First-principles data

[HSE06 hybrid DFT] aluminium nitride, calcium-vacancy pair (Ca(Al)–V(N)), charge +1, spin 1/2, about Cs symmetry, nucleus: Al with 4 N at 1.87 to 1.93 Å, 2.97 Å from the atom with the most spin, mean of 2 alike (remark: the isotropic part lacks core polarization): smallest-magnitude principal value of the ²⁷Al hyperfine tensor = 7.10 MHz, intermediate-magnitude principal value of the ²⁷Al hyperfine tensor = 7.21 MHz, principal ²⁷Al hyperfine coupling of largest magnitude = 8.73 MHz